Calculated properties

Crystal & Space group & Functional & Result \\
\hline
triclinic Li2Mn3O7 & P-1 & r2SCAN+U & ΔG(*OH) 0.96 eV; O₂ evolution overvoltage 0.67 V; ΔG(OH* → O*) 1.90 eV \\
monoclinic Li5Mn2Fe3O10 & C2/c & r2SCAN+U & ΔG(*OH) 0.79 eV \\